{"formula": "tetragonal Pb2OF2", "sg": "P4_2/nmc", "xc": "r²SCAN+rVV10", "total magnetic moment per atom [μB/atom]": 0.00}
{"formula": "orthorhombic Cs2GeTe4", "sg": "Pnma", "case": "neutral tellurium vacancy", "xc": "r²SCAN+rVV10", "change in net magnetic moment per vacancy [Bohr magnetons]": 0.00}
{"formula": "NASICON-type Na4Hf2Si3O12", "xc": "r2SCAN", "V/N [Å3/atom]": 12.7}
{"formula": "wurtzite-stannite Cu2HgSiS4", "xc": "HSE06+D3", "calculated E_gap [eV]": 1.82}
{"formula": "rhombohedral Ba3Ir2O9", "sg": "R-3c", "xc": "r2SCAN", "total magnetic moment per atom [μB/atom]": 0.00}
{"formula": "hexagonal Ho2RuIr3", "sg": "P6_3/mmc", "case": "(20-21)-oriented surface", "xc": "r2SCAN", "γ_surf [J m-2]": 2.26}
{"formula": "orthorhombic La5Sn2Bi2", "sg": "Cmce", "xc": "r2SCAN", "ρ_calc [g/cc]": 7.23, "E_compound − E_competing phases [meV/atom]": 2, "crystal binding energy relative to isolated atoms [eV/atom]": 4.48, "total DOS at the Fermi energy [per eV per atom]": 0.70}
{"formula": "orthorhombic Ti2Ge3Si", "sg": "Pmma", "case": "Zn at infinite dilution", "xc": "r2SCAN", "dilute heat of solution of Zn [eV]": -0.49, "enthalpy of solution of Zn at saturation [eV]": -0.49, "V(cell with one Zn solute) − V(pristine cell) [Å3]": -0.5}
{"formula": "cubic Hf3NbO", "sg": "Pm-3m", "xc": "r²SCAN+rVV10", "heat of formation [eV/atom]": -1.12}
{"formula": "NdGaTe2", "sg": "Pmc21", "case": "(011) surface", "xc": "r²SCAN+rVV10", "remark": "perhaps lowered by a distortion", "γ_surf [J m-2]": 0.58}
{"formula": "quadruple perovskite CaCu3Ti4O12", "xc": "PBEsol", "heat of formation [eV/atom]": -2.37}
{"formula": "tetragonal Ni8Ga", "sg": "I4/mmm", "xc": "r2SCAN", "shear modulus G [GPa]": 95, "Young's modulus (Y) [GPa]": 248}
{"formula": "monoclinic AuIrSe4", "sg": "P2/m", "xc": "r²SCAN+rVV10", "heat of formation [eV/atom]": -0.29}
{"formula": "trigonal FeCoSi", "sg": "P-3m1", "xc": "r2SCAN", "total magnetic moment per atom [μB/atom]": 1.00}
{"formula": "cubic MgPd6In", "sg": "Fm-3m", "xc": "r2SCAN", "mean formation energy of a set of vacancies [eV]": 1.28}
{"formula": "rhombohedral BiSb3Te6", "sg": "R-3m", "case": "iodine interstitial", "xc": "r²SCAN+rVV10, against HSE06's band edges", "donor ionization energy ΔE_D from the conduction band edge [eV]": 0.30, "acceptor transition level relative to the valence band maximum [eV]": 0.22, "depth of the deepest CTL from the closest band edge [eV]": 0.22}